Simulation summary

CH2CHCHCCH2 adsorbate on PtSi(011) with Si termination, indexed with axes b < a < c; rev-vdW-DF2 (remark: this method missed its lab check on binding energies); harmonic free energy of adsorption at 10 Pa and 200 °C -1.45 eV; harmonic free energy of adsorption at 10 Pa and 300 °C -1.16 eV; harmonic free energy of adsorption at 10 Pa and 400 °C -0.87 eV